First-principles data

[r2SCAN+rVV10] ordered In0.4Ga0.6Sb0.6As0.4 (Imm2): energy of formation = -0.3 eV per atom
[HSE] CaGaAl3O7 (C2): energy of formation = -2.9 eV per atom